First-principles data

With CCSD(T)//PBE0-D3(BJ), we obtain for the gas-phase reaction AsH2Et → AsH3 + C2H4 (remark: not checked against measurements) a ΔH_rxn at 298 K of 95.4 kJ mol⁻¹.

With CCSD(T)//ωB97X-D3(BJ), we obtain for the gas-phase abstraction Si(CH3)3(N(CH3)2) + OH → Si(CH2)(CH3)2(N(CH3)2) + H2O a Δ_rH(298 K) of -73.5 kJ mol⁻¹.

Calculations on the gas-phase silylation Ir(acac)(CO)2 + SiHCl3 → Ir(SiCl3)(CO)2 + Hacac (Hacac: acetylacetone (enol), acac: acetylacetonate) with PW6B95-D3(BJ)//ωB97X-D3(BJ) (remark: not checked against measurements) yield a Δ_rH(298 K) of 99.2 kJ mol⁻¹.

Calculations on the gas-phase insertion Al(CH3)2Cl + SiH2 → Al(SiH2CH3)(CH3)Cl with r2SCAN-D4//ωB97X-D3(BJ) yield a Δ_rH(298 K) of -240.3 kJ mol⁻¹.

With PBE0-D3(BJ)//ωB97X-D3(BJ), we obtain for the gas-phase reaction MoOCl4 + Si(OOH)(OSiH3)3 → Mo(OOSi(OSiH3)3)(OH)Cl4 (second reactant: a molecular model of a hydroperoxide; surface modeled: silica) (remark: not checked against measurements) a Δ_rH(298 K) of 13.1 kJ mol⁻¹.

With PBE0-D3(BJ)//ωB97X-D3(BJ), we obtain for the gas-phase addition WO2Cl2 + H2 → WH(O)(OH)Cl2 (remark: not checked against measurements) a Δ_rH(298 K) of 31.7 kJ mol⁻¹.

Calculations on the gas-phase reaction IrF5 → IrF4 + F with ωB97M(2)//PBE0-D3(BJ) (remark: not checked against measurements) yield a Δ_rH(298 K) of 180.8 kJ mol⁻¹.

Calculations on the gas-phase reaction Al(CH3CH(CH2)CH3)2(MeCp) → Al(CH3CH(CH2)CH3)(CH3CHCH2)(MeCp) + CH3 with r2SCAN+rVV10//PBE0-D3(BJ) (remark: not checked against measurements) yield a Δ_rH(298 K) of 295.1 kJ mol⁻¹.

Calculations on the gas-phase reaction tmeda → CH3N(CH3)CH2CH2 + N(CH3)2 (tmeda: tetramethylethylenediamine) with rev-vdW-DF2//PBE0-D3(BJ) (remark: not checked against measurements) yield a Δ_rH(298 K) of 313.2 kJ mol⁻¹.

With PW6B95-D3(BJ)//ωB97X-D3(BJ), we obtain for the silylation channel of the gas-phase TaCl₅ + SiH₂Cl₂ reaction leading to Ta(SiHCl₂)Cl₄ + HCl (remark: not checked against measurements) a Δ_rH(298 K) of 107.7 kJ mol⁻¹.

With ωB97M(2)//PBE0-D3(BJ), we obtain for the gas-phase reaction cyclo[CHCHCHCHCHCHCHCH] → cyclo[CCHCHCHCHCHCHCH] + H a Δ_rH(298 K) of 411.3 kJ mol⁻¹.

With ωB97M(2)//PBE0-D3(BJ), we obtain for the gas-phase reaction CoCp2 + H2 → CoCpH + CpH (remark: not checked against measurements; far from the other functionals; a ground state's spin is unsure) a ΔH_rxn at 298 K of 287.4 kJ mol⁻¹.

With r2SCAN-D4//ωB97X-D3(BJ), we obtain for the vapor-phase ligand metathesis of PtF₆ with BH₃ giving PtHF₅ and BH₂F (remark: not checked against measurements; a species has a lower, rearranged form; strong spin-orbit coupling is left out) a Δ_rH(298 K) of -224.0 kJ mol⁻¹.

With ωB97M(2)//PBE0-D3(BJ), we obtain for the gas-phase reaction MoBr4 + SiH4 → MoHBr3 + SiH3Br (remark: not checked against measurements) a ΔH_rxn at 298 K of 44.5 kJ mol⁻¹.

With PW6B95-D3(BJ)//ωB97X-D3(BJ), we obtain for the RhF₅ + SiH₃F abstraction channel of the gas-phase RhF₆ + SiH₃ reaction (remark: the same calculation in ωB97M-V missed its lab check on transition metals' reaction enthalpies) a Δ_rH(298 K) of -450.4 kJ mol⁻¹.

Calculations on the gas-phase reaction Al(CH2CHCH2)(N(CH3)2)2 → Al(N(CH3)2)2 + CH2CHCH2 with PBE0-D3(BJ) (remark: not checked against measurements) yield a Δ_rH(298 K) of 267.2 kJ mol⁻¹ and a reaction entropy change, ΔS_r, at 298 K and 1 bar of 171 J/(mol K).

Calculations on the gas-phase reaction Al(N(CH3)2)2(CH3O) → AlH(N(CH3)2)2 + HCHO with r2SCAN-D4//PBE0-D3(BJ) (remark: not checked against measurements) yield a Δ_rH(298 K) of 215.2 kJ mol⁻¹.

Calculations on the gas-phase reaction MoO2Br2 + cyclo[OSiH2OSiH2OSiH2OSiH2] → MoO2(OSiH2OSiH2OSiH2OSiH2Br)Br (second reactant: a molecular model of a siloxane ring of four Si; surface modeled: silica) with PBE0-D3(BJ)//ωB97X-D3(BJ) (remark: not checked against measurements) yield a Δ_rH(298 K) of 3.5 kJ mol⁻¹.

Calculations on the gas-phase reaction MoH2(EtCp)2 → MoH(EtCp)2 + H with optB88-vdW//PBE0-D3(BJ) (remark: not checked against measurements) yield a Δ_rH(298 K) of 289.8 kJ mol⁻¹.

With PW6B95-D3(BJ)//ωB97X-D3(BJ), we obtain for the gas-phase oxidative addition RhCp(CO) + HCl → RhHCpCl(CO) (remark: the same calculation in ωB97M-V missed its lab check on transition metals' reaction enthalpies) a Δ_rH(298 K) of -148.5 kJ mol⁻¹.

Calculations on the gas-phase reaction Ga(OiPr) → Ga(OH) + propene with ωB97M-V//PBE0-D3(BJ) (remark: not checked against measurements) yield a ΔH_rxn at 298 K of 55.6 kJ mol⁻¹, a reaction Gibbs energy, Δ_rG, at T = 298 K and p = 1 bar of 8 kJ mol⁻¹, a reaction Gibbs energy, Δ_rG, at T = 500 K and p = 1 bar of -26 kJ mol⁻¹ and a reaction Gibbs energy, Δ_rG, at T = 700 K and p = 1 bar of -61 kJ mol⁻¹.

Calculations on the gas-phase protolysis Pt(MeCp)(CH3)3 + HCOOH → Pt(HCOO)(MeCp)(CH3)2 + CH4 with ωB97M-V//ωB97X-D3(BJ) (remark: this method missed its lab check on transition metals' reaction enthalpies) yield a Δ_rH(298 K) of -29.7 kJ mol⁻¹, a ΔG_r at 1 bar and 100 °C of -12.3 kJ mol⁻¹, a ΔG_r at 1 bar and 200 °C of -8.0 kJ mol⁻¹, a ΔG_r at 1 bar and 300 °C of -3.8 kJ mol⁻¹ and a ΔG_r at 1 bar and 400 °C of 0.4 kJ mol⁻¹.

With ωB97M-V//ωB97X-D3(BJ), we obtain for the gas-phase ligand exchange RhCp(CO)2 + Al(CH3)3 → Rh(CH3)(CO)2 + Al(CH3)2Cp (remark: not checked against measurements) a Δ_rH(298 K) of 149.8 kJ mol⁻¹, a ΔG_r at 1 bar and 100 °C of 141.6 kJ mol⁻¹, a ΔG_r at 1 bar and 200 °C of 139.4 kJ mol⁻¹, a ΔG_r at 1 bar and 300 °C of 137.3 kJ mol⁻¹ and a ΔG_r at 1 bar and 400 °C of 135.1 kJ mol⁻¹.

Calculations on the silylation channel of the gas-phase IrCl₃ + SiH₄ reaction leading to Ir(SiH₃)Cl₂ + HCl with PBE0-D3(BJ)//ωB97X-D3(BJ) (remark: not checked against measurements; strong spin-orbit coupling is left out) yield a Δ_rH(298 K) of -89.9 kJ mol⁻¹.

Calculations on the vapor-phase ligand metathesis of MoI₄ with Si₂H₆ giving MoHI₃ and SiH₃SiH₂I with PW6B95-D3(BJ)//ωB97X-D3(BJ) (remark: not checked against measurements) yield a Δ_rH(298 K) of 58.0 kJ mol⁻¹.

Calculations on the gas-phase reaction Ta(CH3O)5 → TaH(CH3O)4 + HCHO with r2SCAN+rVV10//PBE0-D3(BJ) (remark: not checked against measurements) yield a Δ_rH(298 K) of 225.9 kJ mol⁻¹.

With CCSD(T)//ωB97X-D3(BJ), we obtain for the gas-phase ligand exchange InF3 + Al(C2H5)3 → In(C2H5)F2 + Al(C2H5)2F (remark: not checked against measurements) a Δ_rH(298 K) of -176.1 kJ mol⁻¹.

With ωB97M(2)//PBE0-D3(BJ), we obtain for the gas-phase reaction Sc(NEtMe)3 + H2O → Sc(NEtMe)2(OH) + HNEtMe (remark: not checked against measurements) a ΔH_rxn at 298 K of -70.3 kJ mol⁻¹.

With ωB97M-V//PBE0-D3(BJ), we obtain for the gas-phase reaction cyclo[C(CH3)CH2CH2CHCHCH] → cyclo[C(CH3)CHCH2CHCHCH] + H (remark: not checked against measurements) a Δ_rH(298 K) of 317.5 kJ mol⁻¹.

With PBE0-D3(BJ), we obtain for the gas-phase reaction SiMe3(NEt2) → SiMe3(NHEt) + C2H4 (remark: not checked against measurements) a ΔH_rxn at 298 K of 85.6 kJ mol⁻¹ and a ΔS(298 K, 1 bar) for the reaction of 172 J/(mol K).

With CCSD(T)//PBE0-D3(BJ), we obtain for the gas-phase reaction Te(nPr)2 → TeH(nPr) + propene (remark: not checked against measurements) a ΔH_rxn at 298 K of 88.3 kJ mol⁻¹.

Calculations on the gas-phase reaction CH3CH2CH2CH3 → 2 C2H5 with r2SCAN-D4//PBE0-D3(BJ) yield a Δ_rH(298 K) of 326.5 kJ mol⁻¹.